First-principles data

The reaction MoOCl4 → MoOCl4* (with its Mo=O added across a bond of the surface's Si, which opens) on α-cristobalite SiO2(101) (Si-H coverage 4.9 nm⁻²) (1.63 nm² supercell) was studied in optB88-vdW//r²SCAN+rVV10 (remark: not checked against measurements), where its ΔE_rxn (separated reactants → adsorbed products) equals 0.36 eV.
Within PBE0-D3(BJ)/SMD//B3LYP-D4, the splitting of the silicon model compound SiH(SiH3)(OH)-SiH3 at the Si-Si bond by HF in water (1 M etchant, 3 more waters treated explicitly, associative channel) (remark: this method missed its lab check; in ωB97M-V/SMD it lies below a neighboring minimum, so is no barrier from that side) is found to have a free energy of TS1 with respect to the isolated reactants at 25 °C (Si–F formation with 2 H transfers) of 59.7 kJ/mol.
Within a collision-limit estimate on ωB97M-V//PBE0-D3(BJ) with Lindemann falloff, the gas-phase reaction SiH2Br2 → SiHBr2 + H (remark: not checked against measurements) is found to have a log10(k_max / s⁻¹) at 300 °C in 100 Pa N2, with k_max an upper bound on the rate constant of -19.4.
WSi2 (C11b), (114)[1-10] symmetric tilt GB, As on Si site (0.82 nm² per solute atom) was studied in DFT-r2SCAN (remark: not checked against measurements), where its ΔW_sep per solute atom (Rice-Wang), as-cleaved solute site, negative for embrittlement equals -0.29 eV, its change in work of separation per unit area (solute left in its as-cleaved position) equals -0.06 J m-2 and its energy to transfer the solute from a substitutional site in bulk WSi2 to the free-surface site where cleavage leaves it equals -0.97 eV.
The reaction O-H* + HfCl4 → O-HfCl3* + HCl at a full inhibitor layer of acetylacetone (enol) (bound by Hacac + OH* → C5H7O2* + H2O; 3.6 per nm²) on non-crystalline Al2O3 with 7.2 surface OH groups per square nanometer (1.11 nm² supercell) was studied in ωB97M-V//r²SCAN+rVV10 (remark: not checked against measurements; one patch of a glass that a learned potential made; the slab has a lower form), where its saddle-point energy relative to the isolated reactants equals 0.43 eV, its activation barrier from the adsorbed state equals 2.17 eV, its ΔETS = ETS(with inhibitor) − ETS(without inhibitor), best site on each surface equals 2.35 eV, its ΔE_rxn (separated reactants → adsorbed products) equals 0.18 eV and its net reaction energy with reactants and products at infinite separation equals 0.16 eV.
Within DFT-r2SCAN, Sn_N at the ISF on the (111) plane in BN in F-43m (q = -1) is found to have a Bader charge of Sn at the site nearest the fault plane of 0.55 e, a shortest interatomic distance from Sn at the site adjacent to the fault plane (closest site) of 1.931 Å, a Bader charge of Sn far from the fault of 0.56 e and a shortest interatomic distance to Sn at a site far from the fault of 1.923 Å.
A substitutional Ta dopant (Ta_{Nb}) in Nb in Im-3m was studied in PBEsol + defect scattering theory (remark: spin-orbit coupling would change it), where its specific residual resistivity (dilute limit) equals 0.144 μΩ cm per at.%.
An O atom (bonded to 2 In, 1 Ga and 1 Zn; 3.46 Å from the defect) at an O vacancy (charge +2; the missing O was bonded to 1 In, 1 Ga and 1 Zn; nearest metals Ga at 2.1 Å, Zn at 2.1 Å, In at 2.3 Å, In at 3.7 Å and In at 3.8 Å) in amorphous In-Ga-Zn-O (In:Ga:Zn = 2:1:1) was studied in DFT-r2SCAN (remark: not checked against measurements; a learned potential made the glass; without the cell's charged background, about 0.2 eV higher per unit of positive charge; with the core hole its sign may differ), where its O 1s binding energy shift without final-state effects, relative to the O average in the defect-free film equals 0.07 eV and its initial-state oxygen 1s core-electron binding energy minus that of the same atom without the defect equals 0.30 eV.
Within PBE0-D3(BJ)//ωB97X-D3(BJ), the post-reaction complex for the gas-phase ligand metathesis AlH(CH3)2 + AlCl3 → AlH(CH3)Cl + Al(CH3)Cl2 (S = 0) (remark: not checked against measurements) is found to have an enthalpy relative to the separated reactants at 298 K of -166.0 kJ/mol.
Within binary-encounter-Bethe (BEB) theory on Hartree-Fock orbitals with an ωB97M-V threshold, gaseous WF6(PMe3) (name: hexafluoro(trimethylphosphine)tungsten) (remark: not checked against measurements; Hartree-Fock's electronic state may differ from DFT's) is found to have a total electron-impact ionization cross section at 12 eV of 0.176 Å², a total electron-impact ionization cross section at 15 eV of 0.588 Å², a total electron-impact ionization cross section at 20 eV of 2.97 Å², a total electron-impact ionization cross section at 30 eV of 9.21 Å², a total electron-impact ionization cross section at 50 eV of 15.8 Å² and a total electron-impact ionization cross section at 70 eV of 18.2 Å².
one Ru atom on free-standing monolayer 1H-MoS2 with two S vacancies, one in each face and as close as they can be (where it lands, in a periodic sheet of 79 atoms) was studied in r²SCAN+rVV10, where its HOMO level, with the atom-side vacuum level as zero equals -5.36 eV and its LUMO level, with the atom-side vacuum level as zero equals -4.61 eV.
Within DFT-PBEsol, a substitutional Hf dopant (Hf_{Si}) in diamond cubic Si (charge q = 0, with off-site relaxation of Hf) (remark: from a small supercell, whose images affect the defect strongly) is found to have a distance r(Hf–Si) to the 3 nearest Si atoms adjacent to Hf or to its site before relaxation of 2.52 Å, a Hf–Si stretching force constant for the 3 nearest Si atoms among the neighbors of Hf and of its initial site of 9.6 eV/Å², a hafnium–silicon separation for the 4th closest Si in the combined coordination environment of Hf and its unrelaxed site of 2.84 Å, a Hf–Si stretching force constant for the 4th nearest Si among the neighbors of Hf and of its initial site of 2.9 eV/Å², an interatomic distance between Hf and the 5th through 7th closest of the silicon atoms adjacent to it or to its unrelaxed position of 3.07 Å and a longitudinal spring constant between hafnium and its 5th through 7th nearest silicon atoms among the neighbors of its relaxed and initial positions of 1.1 eV/Å².